Compound & Symmetry & System & Method & Remark & Result \\
\hline
B3 beryllium telluride & - & - & DFT (r2SCAN) & - & average electron effective mass 0.36 m₀ \\
Ta$_{6}$Mo & - & (10-11) film, about 8 Å thick ({653} on the underlying cubic axes), with Hf for the outermost Ta & hybrid DFT (HSE06) & - & calculated electronic band gap 0.00 eV \\
Ag$_{2}$Zn$_{2}$Sn(100) surface & P4/mbm, No. 127 & 3.9 Å film & hybrid DFT (HSE06) & doubtful & DOS within ~0.2 eV of E$_{F}$ 0.278 states/eV per atom \\
Sc$_{2}$ZrNiCu$_{2}$Al$_{2}$Ga & Amm2, No. 38 & - & DFT (LDA) & doubtful: it includes the strain energy of another functional's geometry & formation energy from the elements -0.55 eV/atom \\